Fd-3m C(110) on Pnma LaLuO3(001)
functional: r2SCAN+rVV10
shortest distance across: 1.38 Å